Simulation summary

At the DFT-r2SCAN level, SiGe (F-43m) with Se replacing 3.12% of the Ge atoms (7.3×10²⁰ cm⁻³) (chemically ordered alloy, periodic neutral impurities, r2SCAN lattice of the undoped host, spin-orbit coupling neglected) (remark: not checked against measurements; its carriers are neither clearly free nor bound) shows a shift of the valence band maximum on doping, referenced to the host atomic cores of -0.096 eV, a retained spectral weight at the valence band maximum (VBM) of 97 % and a percentage contribution of selenium to the valence band maximum (VBM) of 1.8 %.
At the ωB97M-V//PBE0-D3(BJ) level, the gas-phase reaction CrCp2 + HF → CrCpF + CpH (remark: not checked against measurements; unsure, as CCSD(T) disagrees; a ground state's spin is unsure) shows a ΔG (700 K, 1 bar) of 2 kJ mol⁻¹.
At the DD-PBE0 on HSE06 geometries level, Ga on In's site next to interstitial F in bixbyite In2O3 [Ia-3] (charge 0, spin 1/2, on the In site with 6 O at a mean 2.18 Å, about C1 symmetry, nucleus: In with 1 F at 2.14 Å and 6 O at 2.15 to 2.27 Å, 2.24 Å from the atom with the most spin) (remark: the isotropic part lacks core polarization) shows a ¹¹⁵In isotropic hyperfine constant of -50.1 MHz and an anisotropic ¹¹⁵In hyperfine interaction constant b (A∥ = a + 2b) of -1.08 MHz.
At the DD-r2SCAN level, a carbon-for-oxygen substitution (CO) in magnesium monoxide [No. 225] (spin magnetic moments of 3 and 2 μB in charge states +1 and 0, respectively) (remark: the carrier changes its orbital on the way; such barriers missed their lab check, and real ones can be far lower) shows a classical barrier to hole trapping by the defect in charge state 0, from configuration-coordinate curves of 1.24 eV and a hole capture barrier from Marcus theory (initial charge state 0) of 1.07 eV.